Computed values

KAgOsCl6 [P312], I substituting for Cl, 1 in 18
functional: r²SCAN
remark: doubtful: the cells may differ in a second way, such as a distortion that only some of them made, so their differences needn't come from the stated change
substitution energy: 0.49 eV